Simulation summary

| Crystal | Symmetry | Functional | Calculated widest band gap in the vicinity of the Fermi level [eV] | Calculated gap between the highest occupied and lowest unoccupied levels [eV] |
|---|---|---|---|---|
| beta-strontium orthosilicate | P21/c | r²SCAN | 5.400 | 5.400 |